Relaxed structures from a DFT study of CO adsorbed on InP(100)-(2×2), ending in P dimers with one H each

They can include metastable forms and reference structures, such as a clean host or a free molecule. Learned potentials proposed many of the starting structures, and made any amorphous part.

A slab (CH8In32OP40), relaxed in r2SCAN+rVV10 with the first 36 atoms held:
82
Lattice="11.7716 0 0 0 11.7716 0 0 0 31" pbc="T T F"
H 9.888 3.954 5
H 4.827 4.875 5
H 4.002 9.84 5
H 10.713 10.761 5
P 0.841 0.858 5.992
P 7.988 2.084 5.992
P 6.727 6.744 5.992
P 2.102 7.97 5.992
P 9.548 3.659 6.342
P 5.167 5.169 6.342
P 3.662 9.545 6.342
P 11.052 11.055 6.342
In 8.865 0.208 7.516
In 11.735 2.735 7.516
In 6.096 2.969 7.502
In 8.619 5.86 7.502
In 2.979 6.093 7.516
In 5.849 8.621 7.516
In 0.21 8.854 7.502
In 2.733 11.746 7.502
P 4.414 1.472 8.81
P 10.3 7.357 8.81
P 1.472 4.414 8.851
P 7.357 10.3 8.851
P 7.357 4.414 9.139
P 1.472 10.3 9.139
P 10.3 1.472 9.177
P 4.414 7.357 9.177
In 0 0 10.48
In 5.886 0 10.48
In 2.943 2.943 10.48
In 8.829 2.943 10.48
In 0 5.886 10.48
In 5.886 5.886 10.48
In 2.943 8.829 10.48
In 8.829 8.829 10.48
P 10.254 4.478 11.941
P 1.548 1.411 11.952
P 7.298 1.505 11.952
P 4.456 4.378 11.954
P 7.433 7.298 11.96
P 1.421 7.402 11.951
P 10.322 10.242 11.956
P 4.366 10.365 11.954
In 0.016 2.956 13.241
In 2.963 5.914 13.305
In 5.904 8.837 13.251
In 8.771 11.721 13.307
In 5.851 2.919 13.54
In 11.766 8.831 13.542
In 2.969 0.008 13.605
In 8.867 5.883 13.578
P 10.291 1.466 14.603
P 1.476 4.422 14.652
P 4.404 7.458 14.713
P 7.255 10.306 14.76
P 4.439 1.498 15.14
P 7.396 4.349 15.085
P 10.369 7.319 15.136
P 1.448 10.279 15.094
In 5.732 5.934 16.205
In 8.778 8.978 16.246
In 11.733 0.244 16.29
In 2.699 2.978 16.329
In 8.915 2.646 16.374
In 0.3 5.801 16.416
In 3.084 8.775 16.496
In 5.942 11.634 16.532
P 11.093 3.61 17.533
P 3.644 5.157 17.54
P 9.568 11.085 17.539
P 6.998 7.695 17.837
P 7.971 0.817 17.888
P 0.877 2.045 17.858
P 2.149 6.76 17.892
C 8.151 6.532 18.113
P 4.476 10.224 18.056
H 3.466 11.232 18.112
O 8.949 5.726 18.362
H 10.77 3.898 18.877
H 4.066 4.852 18.856
H 9.906 10.697 18.857

A slab (CH8In32OP40), relaxed in r2SCAN+rVV10 with the first 36 atoms held:
82
Lattice="11.7716 0 0 0 11.7716 0 0 0 31" pbc="T T F"
H 9.888 3.954 5
H 4.827 4.875 5
H 4.002 9.84 5
H 10.713 10.761 5
P 0.841 0.858 5.992
P 7.988 2.084 5.992
P 6.727 6.744 5.992
P 2.102 7.97 5.992
P 9.548 3.659 6.342
P 5.167 5.169 6.342
P 3.662 9.545 6.342
P 11.052 11.055 6.342
In 8.865 0.208 7.516
In 11.735 2.735 7.516
In 6.096 2.969 7.502
In 8.619 5.86 7.502
In 2.979 6.093 7.516
In 5.849 8.621 7.516
In 0.21 8.854 7.502
In 2.733 11.746 7.502
P 4.414 1.472 8.81
P 10.3 7.357 8.81
P 1.472 4.414 8.851
P 7.357 10.3 8.851
P 7.357 4.414 9.139
P 1.472 10.3 9.139
P 10.3 1.472 9.177
P 4.414 7.357 9.177
In 0 0 10.48
In 5.886 0 10.48
In 2.943 2.943 10.48
In 8.829 2.943 10.48
In 0 5.886 10.48
In 5.886 5.886 10.48
In 2.943 8.829 10.48
In 8.829 8.829 10.48
P 4.468 4.343 11.945
P 10.246 4.485 11.945
P 10.356 10.229 11.947
P 4.359 10.372 11.947
P 1.543 1.416 11.958
P 7.287 1.524 11.956
P 7.429 7.304 11.956
P 1.4 7.413 11.958
In 0.007 2.962 13.246
In 2.935 5.865 13.244
In 5.894 8.85 13.245
In 8.823 11.752 13.247
In 2.969 0.006 13.596
In 5.859 2.935 13.588
In 8.856 5.893 13.59
In 11.745 8.823 13.596
P 10.293 1.479 14.616
P 4.417 7.355 14.611
P 1.472 4.414 14.659
P 7.359 10.299 14.661
P 7.356 4.412 15.121
P 1.471 10.301 15.139
P 4.416 1.472 15.185
P 10.3 7.356 15.186
In 11.7 0.258 16.335
In 8.893 2.706 16.349
In 5.825 6.133 16.333
In 3.015 8.575 16.337
In 2.69 3.01 16.377
In 0.256 5.819 16.378
In 8.576 8.894 16.379
In 6.141 11.706 16.378
P 11.05 3.656 17.53
P 3.671 5.172 17.527
P 5.165 9.54 17.528
P 9.552 11.061 17.527
P 7.996 0.855 17.891
P 0.834 2.09 17.888
P 2.114 6.738 17.887
P 6.719 7.97 17.889
H 10.704 3.97 18.866
H 4.013 4.86 18.864
H 4.818 9.851 18.864
H 9.9 10.75 18.863
C 7.436 4.391 18.993
O 6.756 4.148 19.856

A slab (CH8In32OP40), relaxed in r2SCAN+rVV10 with the first 36 atoms held:
82
Lattice="11.7716 0 0 0 11.7716 0 0 0 31" pbc="T T F"
H 9.888 3.954 5
H 4.827 4.875 5
H 4.002 9.84 5
H 10.713 10.761 5
P 0.841 0.858 5.992
P 7.988 2.084 5.992
P 6.727 6.744 5.992
P 2.102 7.97 5.992
P 9.548 3.659 6.342
P 5.167 5.169 6.342
P 3.662 9.545 6.342
P 11.052 11.055 6.342
In 8.865 0.208 7.516
In 11.735 2.735 7.516
In 6.096 2.969 7.502
In 8.619 5.86 7.502
In 2.979 6.093 7.516
In 5.849 8.621 7.516
In 0.21 8.854 7.502
In 2.733 11.746 7.502
P 4.414 1.472 8.81
P 10.3 7.357 8.81
P 1.472 4.414 8.851
P 7.357 10.3 8.851
P 7.357 4.414 9.139
P 1.472 10.3 9.139
P 10.3 1.472 9.177
P 4.414 7.357 9.177
In 0 0 10.48
In 5.886 0 10.48
In 2.943 2.943 10.48
In 8.829 2.943 10.48
In 0 5.886 10.48
In 5.886 5.886 10.48
In 2.943 8.829 10.48
In 8.829 8.829 10.48
P 4.468 4.343 11.945
P 10.246 4.486 11.945
P 10.356 10.229 11.947
P 4.359 10.372 11.947
P 1.543 1.416 11.958
P 7.286 1.525 11.956
P 7.428 7.305 11.956
P 1.4 7.413 11.958
In 0.008 2.963 13.245
In 2.937 5.867 13.246
In 5.892 8.848 13.247
In 8.821 11.75 13.245
In 2.97 0.006 13.596
In 5.858 2.936 13.589
In 8.855 5.893 13.587
In 11.746 8.823 13.596
P 10.297 1.474 14.612
P 4.422 7.349 14.616
P 1.472 4.415 14.658
P 7.356 10.301 14.66
P 7.358 4.416 15.121
P 1.472 10.3 15.139
P 4.414 1.473 15.186
P 10.299 7.357 15.184
In 11.699 0.254 16.337
In 8.889 2.696 16.334
In 5.822 6.122 16.348
In 3.015 8.571 16.335
In 2.687 3.01 16.378
In 0.253 5.819 16.376
In 8.574 8.895 16.377
In 6.139 11.706 16.38
P 11.043 3.657 17.526
P 3.665 5.173 17.53
P 5.164 9.539 17.528
P 9.55 11.06 17.528
P 7.996 0.858 17.889
P 0.828 2.091 17.887
P 2.109 6.739 17.888
P 6.72 7.972 17.89
H 10.702 3.971 18.863
H 4.009 4.859 18.867
H 4.816 9.849 18.864
H 9.897 10.749 18.864
C 7.288 4.416 19.004
O 7.918 4.653 19.907

A slab (CH8In32OP40), relaxed in r2SCAN+rVV10 with the first 36 atoms held:
82
Lattice="11.7716 0 0 0 11.7716 0 0 0 31" pbc="T T F"
H 9.888 3.954 5
H 4.827 4.875 5
H 4.002 9.84 5
H 10.713 10.761 5
P 0.841 0.858 5.992
P 7.988 2.084 5.992
P 6.727 6.744 5.992
P 2.102 7.97 5.992
P 9.548 3.659 6.342
P 5.167 5.169 6.342
P 3.662 9.545 6.342
P 11.052 11.055 6.342
In 8.865 0.208 7.516
In 11.735 2.735 7.516
In 6.096 2.969 7.502
In 8.619 5.86 7.502
In 2.979 6.093 7.516
In 5.849 8.621 7.516
In 0.21 8.854 7.502
In 2.733 11.746 7.502
P 4.414 1.472 8.81
P 10.3 7.357 8.81
P 1.472 4.414 8.851
P 7.357 10.3 8.851
P 7.357 4.414 9.139
P 1.472 10.3 9.139
P 10.3 1.472 9.177
P 4.414 7.357 9.177
In 0 0 10.48
In 5.886 0 10.48
In 2.943 2.943 10.48
In 8.829 2.943 10.48
In 0 5.886 10.48
In 5.886 5.886 10.48
In 2.943 8.829 10.48
In 8.829 8.829 10.48
P 4.47 4.343 11.947
P 10.244 4.486 11.947
P 10.354 10.229 11.945
P 4.361 10.371 11.945
P 1.543 1.418 11.956
P 7.286 1.527 11.958
P 7.429 7.302 11.958
P 1.401 7.41 11.956
In 0.008 2.964 13.245
In 2.937 5.866 13.247
In 5.892 8.848 13.246
In 8.821 11.751 13.245
In 2.97 0.007 13.589
In 5.859 2.937 13.596
In 8.855 5.892 13.596
In 11.745 8.821 13.588
P 10.303 1.469 14.612
P 4.407 7.365 14.616
P 1.473 4.413 14.661
P 7.357 10.3 14.658
P 7.357 4.415 15.139
P 1.47 10.298 15.121
P 4.414 1.47 15.186
P 10.302 7.358 15.185
In 11.711 0.246 16.334
In 8.901 2.689 16.337
In 5.813 6.144 16.336
In 3.007 8.592 16.349
In 2.69 3.008 16.379
In 0.255 5.82 16.378
In 8.575 8.895 16.376
In 6.141 11.704 16.378
P 11.051 3.654 17.528
P 3.665 5.176 17.528
P 5.164 9.542 17.53
P 9.556 11.057 17.526
P 8 0.852 17.887
P 0.833 2.085 17.889
P 2.11 6.742 17.891
P 6.72 7.976 17.888
H 10.703 3.965 18.864
H 4.013 4.864 18.864
H 4.82 9.856 18.867
H 9.897 10.744 18.864
C 1.52 10.277 19.003
O 0.87 10.034 19.89

A slab (CH8In32OP40), relaxed in r2SCAN+rVV10 with the first 36 atoms held:
82
Lattice="11.7716 0 0 0 11.7716 0 0 0 31" pbc="T T F"
H 9.888 3.954 5
H 4.827 4.875 5
H 4.002 9.84 5
H 10.713 10.761 5
P 0.841 0.858 5.992
P 7.988 2.084 5.992
P 6.727 6.744 5.992
P 2.102 7.97 5.992
P 9.548 3.659 6.342
P 5.167 5.169 6.342
P 3.662 9.545 6.342
P 11.052 11.055 6.342
In 8.865 0.208 7.516
In 11.735 2.735 7.516
In 6.096 2.969 7.502
In 8.619 5.86 7.502
In 2.979 6.093 7.516
In 5.849 8.621 7.516
In 0.21 8.854 7.502
In 2.733 11.746 7.502
P 4.414 1.472 8.81
P 10.3 7.357 8.81
P 1.472 4.414 8.851
P 7.357 10.3 8.851
P 7.357 4.414 9.139
P 1.472 10.3 9.139
P 10.3 1.472 9.177
P 4.414 7.357 9.177
In 0 0 10.48
In 5.886 0 10.48
In 2.943 2.943 10.48
In 8.829 2.943 10.48
In 0 5.886 10.48
In 5.886 5.886 10.48
In 2.943 8.829 10.48
In 8.829 8.829 10.48
P 4.463 4.356 11.945
P 10.247 4.485 11.944
P 10.344 10.233 11.944
P 1.543 1.418 11.954
P 7.294 1.509 11.956
P 7.426 7.306 11.96
P 1.416 7.406 11.961
P 4.358 10.371 11.951
In 0.012 2.967 13.244
In 2.962 5.887 13.278
In 5.889 8.847 13.252
In 8.806 11.728 13.272
In 2.966 0.011 13.594
In 5.857 2.929 13.56
In 8.863 5.896 13.59
In 11.737 8.816 13.57
P 10.3 1.467 14.604
P 1.473 4.425 14.657
P 4.453 7.368 14.677
P 7.325 10.289 14.705
P 7.369 4.375 15.092
P 1.442 10.308 15.106
P 4.403 1.502 15.168
P 10.306 7.367 15.168
In 11.691 0.254 16.337
In 8.913 2.693 16.333
In 2.965 8.601 16.324
In 6.141 0.006 16.375
In 2.681 3.027 16.384
In 0.256 5.836 16.371
In 5.84 6.04 16.352
In 8.568 8.876 16.397
P 11.049 3.67 17.521
P 9.541 11.054 17.53
P 3.659 5.187 17.551
P 4.842 9.881 17.648
P 8.008 0.867 17.896
P 0.824 2.094 17.885
P 2.107 6.759 17.889
P 7.185 7.457 17.996
C 5.68 8.411 18.565
H 4.154 10.413 18.763
H 10.691 3.977 18.855
H 4.003 4.892 18.891
H 9.892 10.749 18.867
O 5.099 8.04 19.553
